DFT results

rubidium niobate (RbNbO3) (R3m) | PBEsol | energy of formation -2.58 eV per atom
WNb (P2_1/m) | PBEsol | resistivity at 300 K 5.1 μΩ cm